Computed values

O4PbZr (010) surface (P21212)
functional: DFT-r2SCAN
surface energy: 1.26 J/m2

CuSi2Y (Cmcm)
functional: DFT-r2SCAN
spin polarisation of the current, negative for the minority spin: 0.00 %
lowest plasma frequency of any direction: 3.47 eV
highest plasma frequency of any direction: 4.08 eV
resistivity times mean free path: 24.6 10⁻¹⁶ Ω m²
resistivity times mean free path, along the best axis: 22.4 10⁻¹⁶ Ω m²
resistivity times mean free path, along the worst axis: 27.1 10⁻¹⁶ Ω m²

Sc3Ge4 (Cmcm)
functional: DFT-r2SCAN
width of the hyperbolic range of photon energy: 0.00 eV
chroma C*: 3
lightness L*: 76
redness a*: 3
yellowness b*: 0.0
least plasma energy over polarisations: 2.71 eV

BaP2SrZn (Cmc21)
functional: TASK
calculated band gap: 1.46 eV

Ag2HgS4Sn (I-42m)
functional: r2SCAN+rVV10
formation energy: -0.29 eV/atom

MnO4V (Imma)
functional: r2SCAN+U
free path beyond which half of the heat is carried at 300 K by the Boltzmann equation in r2SCAN+U: 28.8 nm
share of the heat-carrying phonons' scattering that is by four-phonon collisions at 300 K by the Boltzmann equation in r2SCAN+U: 11.1 %

CoGe3Hf3 (C2/m)
functional: DFT-r2SCAN
formation energy: -0.66 eV/atom

Pd2Sn7Sr3 (Cmmm)
functional: Meep, on r2SCAN
wire-grid extinction ratio at 193 nm: 11.3 dB
wire-grid transmittance at 193 nm: 25 %

Bi2FeGaO6 (R3)
functional: r2SCAN+U
remark: without LO-TO splitting
highest zone-center phonon: 675 cm-1

AgSnTb (P63mc)
functional: r2SCAN, with independent particles
film's extinction coefficient k at 193 nm: 1.96
film's refractive index n at 193 nm: 1.07
thickness for an optical density of 3 at 193 nm: 57 nm

La5O12V2 (C2)
functional: r2SCAN+U
density: 5.73 g/cm³
energy above competing phases: 26 meV/atom

Os3Ta2Y (P4/mmm)
functional: DFT-r2SCAN
largest atomic moment: 0.21 μB
magnetisation: 0.00 T
size of the spin polarisation at Fermi level: 0.00 %
lead of parallel spins over the best other order: -13 meV per magnetic atom

cryolite-type F6InNa3 (10-2) surface
functional: DFT-r2SCAN
surface energy: 0.49 J/m2

LaNbO6Ti (P312)
functional: DFT-r2SCAN
shear modulus: 56 GPa
Young's modulus: 148 GPa

BeBiHf (P4/nmm)
functional: r2SCAN+rVV10
volume: 20.1 Å³/atom

Nb2C (P-3m1)
functional: DFT-r2SCAN
density: 7.75 g/cm³
cohesive energy: 7.41 eV/atom
states at Fermi level: 0.274 per eV per atom
lab value: density = 7.85 g/cm³ (Mo2C type, x-ray); Nb2C (hexagonal, P63/mmc): cohesive energy = 8.1 eV per atom (atomization energy from thermochemical data at 298 K)

In2O5Si (I41/amd)
functional: DFT-r2SCAN
magnetic moment: 0.00 μB/atom

Ba2SiSe4 (P21/m)
functional: DFT-r2SCAN
lattice thermal conductivity along a at 300 K by the Boltzmann equation in r2SCAN: 0.54 W/(m K)
lattice thermal conductivity along b at 300 K by the Boltzmann equation in r2SCAN: 0.64 W/(m K)
lattice thermal conductivity along c at 300 K by the Boltzmann equation in r2SCAN: 0.63 W/(m K)
free path beyond which half of the heat is carried at 300 K by the Boltzmann equation in r2SCAN: 10.9 nm
mean lattice thermal conductivity with one isotope of each element at 300 K by the Boltzmann equation in r2SCAN: 0.60 W/(m K)
share of the heat-carrying phonons' scattering that is by four-phonon collisions at 300 K by the Boltzmann equation in r2SCAN: 17.9 %

AlCu2GaS2Te2 (C2)
functional: DFT-r2SCAN
shear modulus: 31 GPa
Young's modulus: 80 GPa

Au3Zr5 (104) surface (P4/mmm)
functional: DFT-r2SCAN
surface energy: 1.54 J/m2

AlO3Sc (P63cm)
functional: DFT-r2SCAN
lattice thermal conductivity in its best direction at 300 K by the Boltzmann equation in r2SCAN: 18.08 W/(m K)

LaSe6Y3 (P21/m)
functional: r2SCAN+rVV10
density: 5.42 g/cm³
energy above competing phases: -11 meV/atom
cohesive energy: 5.60 eV/atom

GeInSe3 (P-31m)
functional: DD-r2SCANH with spin-orbit coupling
calculated band gap: 1.77 eV

In3SbTe3 (I4132)
functional: r2SCAN+rVV10
magnetic moment: 0.00 μB/atom